{"compound": "Mg4RhNi (110)", "space_group": "P4/mmm, #123", "system": "4.4 Å slab", "method": "PBEsol+DMFT", "calculated band gap Eg [eV]": 0.0}
{"compound": "Y2Pd2Au (100)", "space_group": "P4/mbm, #127", "system": "3.7 Å slab", "method": "N12-SX", "calculated band gap Eg [eV]": 0.0}
{"compound": "SrCa2Zn3 (110)", "space_group": "P4/mmm, #123", "system": "10.4 Å slab", "method": "optB88-vdW", "calculated band gap Eg [eV]": 0.0}
{"compound": "Fe2CoNi3 (010)", "space_group": "Cmmm, #65", "system": "15.7 Å slab", "method": "DFT-HSE06", "calculated band gap Eg [eV]": 0.0}
{"compound": "Ti3MnPd4", "space_group": "P4/mmm, #123", "method": "WC", "calculated band gap Eg [eV]": 0.0}
{"compound": "La4Bi2AsN2 (010)", "space_group": "C2/m, #12", "system": "6.2 Å slab", "method": "DFT-HSE06", "calculated band gap Eg [eV]": 0.0}
{"compound": "Zn6SnO8", "space_group": "Fm-3m, #225", "method": "HSEsol", "calculated band gap Eg [eV]": 2.7}
{"compound": "Mo2IrNiGe2 (001)", "space_group": "P-4m2, #115", "system": "6.3 Å slab", "method": "DFT-HSE06", "calculated band gap Eg [eV]": 0.0}
{"compound": "Ti2NiAl (100)", "space_group": "I4/mmm, #139", "system": "6.2 Å slab", "method": "DFT-HSE06", "calculated band gap Eg [eV]": 0.0}
{"compound": "In2GaAlSe6 (001)", "space_group": "C2/c, #15", "system": "7.9 Å slab", "method": "DFT (LDA)", "calculated band gap Eg [eV]": 1.3}
{"compound": "KTlS", "space_group": "P21/m", "system": "(100) surface, 11.1 Å film", "method": "DFT-HSE06", "calculated band gap Eg [eV]": 2.2}
{"compound": "Cd2ZnSeTe2", "space_group": "Cmc21, #36", "method": "r2SCAN+SOC", "calculated band gap Eg [eV]": 1.1}
{"compound": "Li2BeSn", "space_group": "F-43m, #216", "method": "HSEsol", "calculated band gap Eg [eV]": 0.3}
{"compound": "Al4TeS5", "space_group": "Imm2, #44", "method": "GW (G0W0@r2SCAN)", "calculated band gap Eg [eV]": 4.3}
{"compound": "Au5Cu4Ga2 (001)", "space_group": "C2/m, #12", "system": "9.6 Å slab", "method": "DFT-HSE06", "calculated band gap Eg [eV]": 0.0}
{"compound": "RhTeBr", "space_group": "P3m1", "system": "sheet, 1 layer", "method": "MGGAC", "calculated band gap Eg [eV]": 2.0}